| Formula | Symmetry | Theory | Result |
|---|---|---|---|
| Ba$_{5}$Cd$_{2}$Sb$_{4}$O$_{2}$ | C2/m | r2SCAN+rVV10 | NN Ba–O separation 2.54 Å; NN Cd–Sb separation 2.82 Å |
| Ag$_{2}$Si$_{2}$O$_{5}$ | Pbcn | r²SCAN | first-order pressure coefficient of the electronic gap 18.5 meV/GPa; theoretical band gap volume deformation potential -1.05 eV; bulk modulus 56.8 GPa |
| TiNiCu$_{2}$ | F-43m | r²SCAN | imaginary part of the interband dielectric function at 0.5 eV 98; imaginary part of the interband dielectric function at 0.75 eV 36; imaginary part of the interband dielectric function at 1 eV 15; imaginary part of the interband dielectric function at 1.25 eV 11; imaginary part of the interband dielectric function at 1.5 eV 15; imaginary part of the interband dielectric function at 2 eV 26 |
| Tl$_{2}$PtI$_{4}$Br$_{2}$ | C2/m | r2SCAN+rVV10 | avg. Bader vol. (Tl) 31.6 Å^3; avg. Bader vol. (Pt) 17.5 Å^3; avg. Bader vol. (I) 39.6 Å^3; avg. Bader vol. (Br) 32.2 Å^3 |